Calculated properties

Within PBEsol, the step along [011] on the (100) surface of Pt in Fm-3m (unreconstructed, one layer high) (remark: the same calculation in r2SCAN+rVV10 missed its lab check; not converged with the slab's thickness or the k-mesh) is found to have a line energy of an isolated step (extrapolated from terraces 4.2 to 15.2 Å wide) of 8.0 meV/Å.
The step running along the [1-11] direction on the (110) facet of MoSi2 (C11b, (1×1), step height one layer) was studied in LDA on rescaled PBEsol geometries (remark: the same calculation in r2SCAN+rVV10 missed its lab check), where its line energy of an isolated step (extrapolated from terraces 5.9 to 13.7 Å wide) equals 124.0 meV/Å.
Within RPBE on rescaled PBEsol geometries, the alternating A- and B-type close-packed steps on the (0001) surface of Ti in #194 (no reconstruction, monolayer-high) (remark: the same calculation in r2SCAN+rVV10 missed its lab check) is found to have a line energy of an isolated step (extrapolated from terraces 5.0 to 13.8 Å wide) of 64.9 meV/Å.